{"formula": "monoclinic La₃NTeSe", "sg": "P2₁/m", "xc": "r2SCAN", "E_form [eV per atom]": -1.85}
{"formula": "tetragonal ThOsSi₃", "sg": "I4mm", "xc": "PBEsol", "E_form [eV per atom]": -0.72}
{"formula": "monoclinic CSi₇", "sg": "C2/m", "xc": "MS-B86bl", "remark": "doubtful: it includes the strain energy of another functional's geometry", "E_form [eV per atom]": 0.96}
{"formula": "monoclinic ordered Ga₀.₆Al₀.₄P₀.₂As₀.₈", "sg": "Cm", "xc": "WC", "remark": "doubtful: it includes the strain energy of another functional's geometry", "E_form [eV per atom]": -0.40}
{"formula": "rhombohedral La₂PbSnO₆", "sg": "R3", "xc": "vdW-DF", "E_form [eV per atom]": -2.52}
{"formula": "orthorhombic Ti₅WRu₆", "sg": "Immm", "xc": "r2SCAN", "E_form [eV per atom]": -0.66}
{"formula": "hexagonal BaSn₃O₄", "sg": "P-62c", "xc": "MACE-MPA-0 (machine-learned potential)", "E_form [eV per atom]": -1.82}
{"formula": "TaNb3Zn4", "sg": "I4mm", "xc": "mBEEF", "E_form [eV per atom]": 0.13}
{"formula": "monoclinic RbHgF₂Br", "sg": "P2₁/m", "xc": "PBEsol", "E_form [eV per atom]": -1.68}
{"formula": "rhombohedral Sc₂AsTe", "sg": "R-3m", "xc": "r2SCAN+rVV10", "E_form [eV per atom]": -1.55}
{"formula": "tetragonal Pd₃PtAu₂Zn₂", "sg": "I4mm", "xc": "r2SCAN", "E_form [eV per atom]": -0.38}
{"formula": "monoclinic MgVI₄", "sg": "P2/m", "case": "2D sheet, layer number N = 1", "xc": "MACE-MPA-0+D3(BJ) (machine-learned potential)", "E_form [eV per atom]": -1.00}
{"formula": "Ga2B4AsSb5", "sg": "Pmm2", "xc": "r2SCAN", "E_form [eV per atom]": 0.22}
{"formula": "monoclinic Cs₂LaBiSe₄", "sg": "P2/m", "xc": "SevenNet-0 (machine-learned potential)", "E_form [eV per atom]": -1.32}
{"formula": "tetragonal Ir₂RhPt₁₂", "sg": "I4/m", "xc": "PBEsol", "E_form [eV per atom]": 0.03}
{"formula": "TaNbMoWSe8", "sg": "Pm", "xc": "MS2", "remark": "doubtful: it includes the strain energy of another functional's geometry", "E_form [eV per atom]": -0.72}
{"formula": "orthorhombic LuScInF₇", "sg": "Immm", "xc": "vdW-DF-C09", "remark": "doubtful: it includes the strain energy of another functional's geometry", "E_form [eV per atom]": -3.84}
{"formula": "hexagonal Hf₃C", "sg": "P6₃22", "xc": "r2SCAN", "E_form [eV per atom]": -0.52}
{"formula": "Mg5Au6Ga", "sg": "Immm", "xc": "MACE-MPA-0 (machine-learned potential)", "E_form [eV per atom]": -0.54}
{"formula": "tetragonal ZrTi₂C₃", "sg": "I4/mmm", "xc": "PBEsol", "E_form [eV per atom]": -0.85}
{"formula": "rhombohedral Sc₂ZrN₂", "sg": "R-3m", "xc": "r2SCAN", "E_form [eV per atom]": -1.69}
{"formula": "orthorhombic calcium ruthenium trioxide", "sg": "Cmcm", "xc": "rMS-RPBEl", "remark": "doubtful: it includes the strain energy of another functional's geometry", "E_form [eV per atom]": -1.61}
{"formula": "tetragonal Y₃ScIn₄", "sg": "P4/mmm", "xc": "r2SCAN", "E_form [eV per atom]": -0.60}
{"formula": "In6Ga4As3P5Sb2", "sg": "Cm", "xc": "PBEsol", "E_form [eV per atom]": -0.16}